Computed values

According to DFT-PBEsol, a neutral Si-site vacancy in ordered Sn0.5Si0.5O2 in Cmmm, no. 65 (+0.8% biaxial strain in the (001) plane ({001} in the parent tetragonal cell), 24-atom supercell, referenced to the pure elements) has a defect formation enthalpy ΔHf of 13.52 eV.